Tl₃AsO₄ in No. 121 by r2SCANh -> calculated least direct gap 2.33 eV, density 7.85 g/cm³, energy above competing phases 110 meV/atom
SrThBr₆ in No. 163 by HSE -> calculated least direct gap 5.53 eV
LiScTiO4 in Cm by r2SCANh -> calculated least direct gap 4.51 eV, density 3.60 g/cm³
TiVCl₆ in No. 146 by r2SCAN+U -> calculated least direct gap 0.67 eV
perovskite SmTaON₂ by GGA-PBE (remark: 4f levels left out) -> calculated least direct gap 0.94 eV
TlNO₂ in No. 152 by HSE -> calculated least direct gap 3.29 eV, density 5.90 g/cm³, energy above competing phases 120 meV/atom [experiment: TlNO2 (CsCl type, Pm-3m): density = 5.7 g/cm³ (single crystal, displacement in xylene)]
Cs₂TlSrBr₅ in No. 36 by r²SCAN -> calculated least direct gap 4.20 eV
Li₂PtH₆ in No. 225 by HSE -> calculated least direct gap 5.64 eV
MgVO₂(OH)₂ in No. 18 by HSE -> calculated least direct gap 2.33 eV
Cs₃BaMg₂Bi₃ in No. 59 by HSE -> calculated least direct gap 1.06 eV
CaSnBr₄ in No. 26 by r2SCAN+rVV10 -> calculated least direct gap 3.19 eV
zincblende BeTe by HSE -> calculated least direct gap 4.49 eV [experiment: smallest direct gap = 4.2 eV]
YbTaO4 in P2/c by HSE -> calculated least direct gap 4.61 eV
KNi₂S₃ in No. 166 by r²SCAN -> calculated least direct gap 0.75 eV
ordered Cs₀.₇₅K₀.₂₅Ag in No. 221 by GGA-PBE -> calculated least direct gap 0.71 eV
Fe₃O₂(SO₄)₂ in No. 2 by r²SCAN -> calculated least direct gap 0.30 eV
NaP in No. 20 by HSE -> calculated least direct gap 1.72 eV
Fr2HfCl6 in P-31m by HSEsol -> calculated least direct gap 5.57 eV, density 4.02 g/cm³, energy above competing phases 99 meV/atom
orthorhombic LaInO₃ by r²SCAN -> calculated least direct gap 3.50 eV
KNaIn₂Po₄ in No. 124 by HSE -> calculated least direct gap 0.94 eV
Cd₂AlSbO₆ in No. 14 by HSE -> calculated least direct gap 3.38 eV
Ca3NbN3 in Cmcm by HSE -> calculated least direct gap 1.20 eV
Na₃AsS₄ in No. 217 by HSE -> calculated least direct gap 2.69 eV
iridarsenite (IrAs2) in P21/c by HSE -> calculated least direct gap 1.58 eV
CuRhO(PO₄) in No. 15 by r2SCANh -> calculated least direct gap 2.42 eV, density 5.36 g/cm³
Ag4(AsO4)Cl in P21 by HSE -> calculated least direct gap 1.78 eV
B₂O₃-I by HSE -> calculated least direct gap 8.63 eV, density 2.42 g/cm³ [experiment: density = 2.56 g/cm³ (B2O3-I (hexagonal))]
Li₇BeB₃N₆ in No. 5 by r2SCAN+rVV10 -> calculated least direct gap 4.32 eV
dolomite-type TmCr(BO₃)₂ by GGA-PBE (remark: 4f levels left out) -> calculated least direct gap 2.21 eV
SrSiS₃ in No. 14 by HSE -> calculated least direct gap 4.30 eV
LiSrP in No. 187 by HSE -> calculated least direct gap 1.77 eV, density 3.11 g/cm³
Na₃Ac₂Ta₃O₁₂ in No. 148 by HSE -> calculated least direct gap 4.85 eV, density 7.97 g/cm³, energy above competing phases 38 meV/atom